Calculated properties

Crystal  System  Method  Remark  ¹⁷O NMR quadrupolar coupling parameter C_Q [MHz]  Quadrupolar asymmetry
amorphous InGaZnO₄ cooled from the melt at 3 K/ps  O atom (bonded to 1 In, 1 Ga and 1 Zn; 2.60 Å from the defect) at an O vacancy holding one H (charge -1; as H on metal; the missing O was bonded to 1 In, 1 Ga and 2 Zn; nearest metals Ga at 1.2 Å, Ga at 1.7 Å, Ga at 2.8 Å, Zn at 3.0 Å and In at 3.3 Å)  r²SCAN  such values missed their lab check; a learned potential made the glass; it may ionize in a larger cell; metals trap two of the electrons, and in HSE06 such forms are almost never as stable as charge +1; the sign means little, as η is near 1  4.53  0.99